TS for inward diffusion of C into Si-terminated tetragonal WSi2(112), 1.2 × 10¹⁴ C atoms/cm², between the preferred adsorption site and the preferred site up to 2.15 Å below the surface by rev-vdW-DF2 → distance between C and the closest W atom 2.31 Å